InGaZnO4 in the amorphous phase, O atom (bonded to 1 Ga and 3 Zn; 2.67 Å from the defect) at an O vacancy holding two H (charge +2; as one H on metal and a hydroxyl; the missing O was bonded to 3 In and 1 Zn; nearest metals In at 1.8 Å, Zn at 2.0 Å, In at 2.4 Å, In at 2.6 Å and Ga at 3.5 Å) | r²SCAN (remark: not checked against measurements; a learned potential made the glass; includes a lasting rearrangement of the glass; without the cell's charged background, about 0.2 eV higher per unit of positive charge; with the core hole its sign may differ) | O 1s BE shift (initial state only) vs. mean O BE of the defect-free film: 0.98 eV | O 1s binding energy shift without final-state effects, relative to the same atom in the absence of the defect: -0.02 eV
amorphous In-Ga-Zn-O (In:Ga:Zn = 2:2:1), O atom (of a hydroxyl; neighbours Ga at 1.93 Å (which has 5 O), In at 2.19 Å (6 O); H at 1.001 Å; 1.0 Å from the defect) at interstitial H (charge -1; as a hydroxyl; nearest metals Ga at 2.3 Å, In at 2.5 Å, In at 2.7 Å, In at 2.9 Å and Zn at 3.2 Å) | r²SCAN (remark: not checked against measurements; a learned potential made the glass; metals trap two of the electrons, and in HSE06 such forms are almost never as stable as charge +1; without the cell's charged background, about 0.2 eV higher per unit of positive charge; with the core hole its sign may differ) | O 1s BE shift (initial state only) vs. mean O BE of the defect-free film: -0.09 eV | O 1s binding energy shift without final-state effects, relative to the same atom in the absence of the defect: 0.44 eV
a-InGaO (In:Ga = 1:5), O atom (bonded to 3 Ga; 2.65 Å from the defect) at an O vacancy holding two H (charge +2; as one H on metal and a hydroxyl; the missing O was bonded to 1 In and 3 Ga; nearest metals Ga at 1.9 Å, Ga at 2.2 Å, Ga at 2.3 Å, In at 2.5 Å and Ga at 3.6 Å) | r²SCAN (remark: not checked against measurements; a learned potential made the glass; without the cell's charged background, about 0.2 eV higher per unit of positive charge; with the core hole its sign may differ) | O 1s BE shift (initial state only) vs. mean O BE of the defect-free film: 0.22 eV | O 1s binding energy shift without final-state effects, relative to the same atom in the absence of the defect: 0.12 eV
amorphous In-Ga-Zn oxide (In:Ga:Zn = 4:2:3), O atom (bonded to 2 In and 1 Zn; 2.97 Å from the defect) at an O vacancy holding one H (charge +1; as H on metal; the missing O was bonded to 2 In and 2 Zn; nearest metals Zn at 1.8 Å, Zn at 1.9 Å, In at 2.0 Å, In at 2.6 Å and In at 3.7 Å) | r²SCAN (remark: not checked against measurements; a learned potential made the glass; without the cell's charged background, about 0.2 eV higher per unit of positive charge; with the core hole its sign may differ) | O 1s BE shift (initial state only) vs. mean O BE of the defect-free film: -0.29 eV | O 1s binding energy shift without final-state effects, relative to the same atom in the absence of the defect: 0.08 eV